Re2CoSi (F-43m), on the lattice of Mn2CoSi by r²SCAN -> theoretical energy gap 0.00 eV
La2RuAlO6 (P4/mmm), P = 8 GPa by GGA-PBEsol -> a-axis length 3.809 Å, unit cell dimension c 7.600 Å, volumetric mass density 7.557 g/cm³, average nearest-neighbour interatomic distance 2.033 Å, minimum first-shell coordination distance d_min of Ru 1.905 Å, distance from Ru to its farthest first-shell neighbor 1.982 Å
ordered ZrS1.5Se0.5, free-standing 2D crystal by GGA-PBEsol -> theoretical direct band gap 0.738 eV
BaPbTi2O6 (Amm2) by GW (G₀W₀@PBE) -> theoretical direct band gap 3.612 eV